DFT results

compound & space group & case & functional & remark & result \\
\hline
HfO4Zr & Pc, No. 7 & complex of an interstitial hydrogen atom and oxygen-site carbon, at an O site coordinated by 2 Hf and 2 Zr (mean distance 2.19 Å), magnetic moment 1 μB in charge state 0 and 0 μB in charge state -1, metastable configuration in charge state 0 & DD-r2SCAN & one charge is never the lowest (negative U); such values missed their lab check & PL FWHM (0 K, electron capture, initial charge 0) 0.52 eV \\
monoclinic ZrO2 & P21/c & Pt on Zr's site, net spin 0 μB at charge 0 and 1 μB at charge -1 & DFT-HSE06 & one charge is never the lowest (negative U); the host also self-traps holes; such values missed their lab check & emission linewidth at 0 K for hole capture by the -1 charge state 0.63 eV \\
GaInO4Zn & P2/m, No. 10 & complex of a gallium-site vacancy and gallium-site aluminum, ordered-cation model, N↑ − N↓ equivalent to 1 μB at q = 0 and 0 μB at q = -1 & DD-r2SCAN & one charge is never the lowest (negative U); such values missed their lab check & emission linewidth at 0 K for hole capture by the -1 charge state 0.47 eV \\
diamond-cubic Ge & Fd-3m & vacancy of Ge next to interstitial O, net spin 1 μB at charge -1 and 0 μB at charge -2 & HISS & such values missed their lab check & PL FWHM (0 K, electron capture, initial charge -1) 0.10 eV; emission linewidth at 0 K for hole capture by the -2 charge state 0.11 eV \\